We ran MGGAC on the (110) facet of tetragonal Ca3Mg2Ag (P4/mmm) (10.5 Å thick film) and found that its density of states within about 0.2 eV of the Fermi energy is 0.760 states/eV per atom.
When rhombohedral Ag2Cu2In (R-3m) is calculated with LDA, the density of states within about 0.2 eV of the Fermi energy is 0.280 states/eV per atom.
When the (10-10) facet of hexagonal V2W (P63/mmc) (8.5 Å thick film) is calculated with r²SCAN+SOC, the density of states within about 0.2 eV of the Fermi energy is 0.929 states/eV per atom.
When a (010) film of Bi2InSbTe6 (about 10 Å thick (on the ordered crystal's own axes)) is calculated with PBEsol, the density of states within about 0.2 eV of the Fermi energy is 0.588 states/eV per atom.
We ran r2SCAN on the (11-20) surface of La4InGa3 (R-3m) (10.6 Å film) (remark: doubtful: the cells may differ in a second way, such as a distortion that only some of them made, so their differences needn't come from the stated change) and found that its density of states within about 0.2 eV of the Fermi energy is 0.730 states/eV per atom.
We ran PBEsol on orthorhombic CdHg2Te3 (F222) and found that its density of states within about 0.2 eV of the Fermi energy is 0.382 states/eV per atom.
When the (100) facet of orthorhombic Mg2Y2Cu (Ibam) (12.7 Å thick film) is calculated with HSE06, the density of states within about 0.2 eV of the Fermi energy is 0.722 states/eV per atom.
When the (100) facet of tetragonal ZrIn3 (I4/mmm) (10.6 Å thick film) is calculated with LDA, the density of states within about 0.2 eV of the Fermi energy is 0.760 states/eV per atom.
When the (100) surface of Pt2Cu5Ge (Pbam) (5.2 Å film) is calculated with PBEsol (remark: doubtful), the density of states within about 0.2 eV of the Fermi energy is 0.394 states/eV per atom.
We ran HSE03 on a thin (010)-oriented layer of TiRu3Al2 (thickness ≈ 13 Å, indexed as {110} in the underlying cubic cell, Ga substituted for the outermost Al) and found that its density of states within about 0.2 eV of the Fermi energy is 0.548 states/eV per atom.
When a thin (110)-oriented layer of Ta2W (around 9 Å thick, {611} surface in the parent cubic setting) is calculated with HSE06, the density of states within about 0.2 eV of the Fermi energy is 0.690 states/eV per atom.
When tetragonal Pd7InSb2 (I4/mmm) is calculated with HSE06, the density of states within about 0.2 eV of the Fermi energy is 0.245 states/eV per atom.
We ran HISS on the (110) surface of Nb2FePd (P4/mmm) (7.9 Å film) and found that its density of states within about 0.2 eV of the Fermi energy is 0.572 states/eV per atom.
When the (11-20) surface of Ir3Co (R-3m) (6.7 Å film) is calculated with HSE06, the density of states within about 0.2 eV of the Fermi energy is 0.463 states/eV per atom, the spin polarization near the Fermi level is 14.42 % and the highest spin moment of any atom is 2.395 μB.
We ran HISS on the (10-10) facet of hexagonal V2ZnN (P63/mmc) (5.0 Å thick film) and found that its density of states within about 0.2 eV of the Fermi energy is 0.379 states/eV per atom.
We ran r2SCAN on the (110) facet of tetragonal scandium monotelluride (P4/nmm) (8.4 Å thick film) and found that its density of states within about 0.2 eV of the Fermi energy is 0.491 states/eV per atom.
We ran PBEsol on the (10-10) facet of hexagonal La2Rh3Ge (P63/mmc) (4.9 Å thick film) and found that its density of states within about 0.2 eV of the Fermi energy is 1.034 states/eV per atom.
When tetragonal TaRh2Al (P4/mmm) is calculated with HSE03, the density of states within about 0.2 eV of the Fermi energy is 0.433 states/eV per atom and the avg. Fermi velocity vF is 6.840 10⁵ m/s.
We ran HSE06 on the (100) facet of tetragonal La2Pd2In (P4/mbm) (7.8 Å thick film) (remark: doubtful) and found that its density of states within about 0.2 eV of the Fermi energy is 0.505 states/eV per atom.
When the (010) facet of monoclinic Zr2Ta3Ge4 (P21/c) (13.9 Å thick film) is calculated with r²SCAN+SOC, the density of states within about 0.2 eV of the Fermi energy is 0.414 states/eV per atom.
We ran vdW-DF3-opt1 on the (11-20) facet of hexagonal CaZnGe (P63/mmc) (6.4 Å thick film) (remark: doubtful) and found that its density of states within about 0.2 eV of the Fermi energy is 0.514 states/eV per atom.
We ran r²SCAN+SOC on the (110) facet of tetragonal TaPd2Cu (P4/mmm) (6.0 Å thick film) (remark: doubtful) and found that its density of states within about 0.2 eV of the Fermi energy is 0.505 states/eV per atom.
When LaPdIn2 (Cmcm) is calculated with HSE06, the density of states within about 0.2 eV of the Fermi energy is 0.604 states/eV per atom.
We ran HISS on the (100) facet of tetragonal Fe8Pt (I4/mmm) (4.3 Å thick film) and found that its density of states within about 0.2 eV of the Fermi energy is 0.324 states/eV per atom, its spin polarization near the Fermi level is -2.58 % and its highest spin moment of any atom is 3.319 μB.